the reaction Mo(CH2CHCH2)(Cp)* → Mo(Cp)* + CH2CHCH2* on Mo(111) was studied in rev-vdW-DF2 (remark: the barrier may be too low, as DFT didn't follow the whole path), where its Mo-C distance in the transition state (breaking bond) equals 2.95 Å, its magnitude of the transition state's imaginary frequency (rigid slab) equals 60 cm-1, its net Bader charge on the adsorbate in the transition state equals -1.61 e and its zero-point correction to the forward barrier equals -0.12 eV.